First-principles data

We ran transition-state theory on RPBE//r2SCAN+rVV10 on the reaction O-H* + O-Al(OH)2* → (O)2Al(OH)* + H2O (condensation; following O-H* + AlMe3 → O-AlMe2* + CH4 and then O-AlMe2* + H2O → O-AlMe(OH)* + CH4 and then O-AlMe(OH)* + H2O → O-Al(OH)2* + CH4; the grafted Al is bonded to one O and one OH of the surface) on hydroxylated α-Al2O3(0001) with 15.3 bridging OH per nm² (periodic cell with a 1.37 nm² cross section) (remark: not checked against measurements) and found that its log_10 of the elementary rate constant k in s⁻¹ for passage over the barrier at T = 100 °C is 3.5, its log_10 of the elementary rate constant k in s⁻¹ for passage over the barrier at T = 200 °C is 5.4, its log_10 of the elementary rate constant k in s⁻¹ for passage over the barrier at T = 300 °C is 6.6 and its log_10 of the elementary rate constant k in s⁻¹ for passage over the barrier at T = 400 °C is 7.5.

We ran DD-PBE0 on HSE06 geometries on a Ti–H defect pair (Ti_{Si}–H_{i}) in 4H-SiC (4H polytype, charge 0, spin 1/2, on the quasi-cubic site of Si, about Cs symmetry, nucleus: C with 3 Si at 1.83 to 1.85 Å and 1 Ti at 1.98 Å, 1.98 Å from the atom with the most spin, mean of 2 alike) (remark: this charge is never the stable one) and found that its ¹³C Fermi contact term a is -8.10 MHz, its ¹³C anisotropic hyperfine parameter b (A∥ = a + 2b) is -0.70 MHz and its integrated spin magnetization in the atom's Voronoi volume is 0.001 electrons.

When the reaction Hf(C2H5)* + 3 F* → Hf vacancy + HfF3(C2H5)(g) at a top Hf atom (originally bonded to 6 F) on HfF4(-111) (lateral cell area of 1.78 nm²) is calculated with HSE06-D3(BJ)//r2SCAN+rVV10 (remark: not checked against measurements), the desorption energy of the volatile etch product is 2.80 eV.

When Si on P's site in zinc-blende InP (space group F-43m) (charge 0, spin 1/2, about Cs symmetry, nucleus: In with 1 Si at 2.55 Å and 3 P at 2.57 Å, 2.55 Å from the atom with the most spin) is calculated with HSE (remark: sensitive to the k-mesh), the integrated spin magnetization in the atom's Voronoi volume is -0.002 electrons, the PAW-sphere s spin population of the atom is -0.003 electrons, the Np↑ − Np↓ in the atom's PAW sphere is -0.006 electrons and the d-orbital spin population in the atom's PAW sphere is 0.006 electrons.

We ran r²SCAN on an O atom (bonded to 2 In and 2 Zn; 3.60 Å from the defect) at interstitial H (charge +1; as a hydroxyl; nearest metals Zn at 2.3 Å, Zn at 2.4 Å, In at 2.5 Å, Zn at 2.5 Å and Zn at 2.6 Å) in amorphous In-Zn-O with In:Zn = 1:2 (remark: not checked against measurements; a learned potential made the glass; without the cell's charged background, about 0.2 eV higher per unit of positive charge; with the core hole its sign may differ) and found that its ΔEB(O 1s, initial state) with respect to the pristine-film O average is -0.12 eV and its O 1s binding energy shift without final-state effects, relative to the same atom in the absence of the defect is -0.14 eV.

When the band of the antisymmetric Rh-C stretch of C bonded to O and three Rh (mixed with the skeletal bend at C bonded to O and three Rh; one mode per cell) at the reacting site after the step Ni(CO)4 → Ni(CO)3* + CO* on bare Rh(111) (1.0 nm² cell) is calculated with GGA-PBEsol (remark: such values missed their lab check in r2SCAN+rVV10; the product may have lower forms), the harmonic vibrational wavenumber ν̃ is 322 cm⁻¹.

When an S vacancy with added H near the interface of h-BN on monolayer MoS2 (distance to interface 1 = 1.5 Å, in 1L-MoS2) is calculated with HSE06+D3(BJ) (remark: one site in one model; shallow levels aren't counted; includes a wider rearrangement of the stack), the energetically favoured charge state with the Fermi level at the valence-band maximum of single-layer MoS2 is 1 e and the lowest-energy charge state when the Fermi level is at the conduction band edge of the MoS2 monolayer is -1 e.

We ran PBEsol on HSE06 geometries on S on C's site in C (space group Fd-3m) (charge -1, spin 1/2, about C2v symmetry, nucleus: C with 4 C at 1.53 to 1.56 Å, 3.07 Å from the atom with the most spin, mean of 4 alike) (remark: probably depends on the cell's size) and found that its ¹³C Fermi contact term a is 25.8 MHz, its ¹³C anisotropic hyperfine parameter b (A∥ = a + 2b) is 0.69 MHz and its integrated spin magnetization in the atom's Voronoi volume is 0.008 electrons.

We ran HSE on a Ti–Li defect pair (Ti_{Hf}–Li_{i}) in monoclinic HfO2 (spin state with total moment 1 μB for defect charge +2 and 0 μB for defect charge +1) (remark: the same atoms are lower as another defect; the host also self-traps holes; such barriers missed their lab check, and real ones can be far lower) and found that its classical hole-capture energy barrier from the crossing of the configuration-coordinate curves, initial charge +1 is 0.17 eV.

When the gas-phase ion-pair formation e⁻ + WO(NMe2) → WO⁻ + NMe2⁺ (rearranged) + e⁻ is calculated with PBE0-D3(BJ)//ωB97X-D3(BJ) (remark: not checked against measurements), the thermodynamic threshold (T = 0 K) is 8.54 eV.

When a free-standing (100) film of 8 cation layers cut from tetragonal (P42/nmc) Hf0.5Zr0.5O2 (indexed on a 3.6 × 3.6 × 5.2 Å cell, Hf and Zr in alternate planes, with 1 H2O taken up on each face per 37 Å² cell) is calculated with r2SCAN+rVV10 (remark: not checked against measurements; it may have no barrier to the lower form; only metastable), the effective co-ordination number of cation layer 1, counting inwards from each face and averaging the two is 5.9, the effective co-ordination number of cation layer 2, counting inwards from each face and averaging the two is 7.0, the effective co-ordination number of cation layer 3, counting inwards from each face and averaging the two is 6.5 and the effective co-ordination number of cation layer 4, counting inwards from each face and averaging the two is 6.7.

We ran r²SCAN on Al-site Cl at the [001] symmetric tilt Σ5 (210) boundary in the L1₂ intermetallic Al3Sc (substituting for Al 1.5 Å from the boundary plane, one solute atom per 1.12 nm²) (remark: not checked against measurements) and found that its energy change on moving the solute from a substitutional site in bulk Al3Sc to the segregation site is -1.52 eV.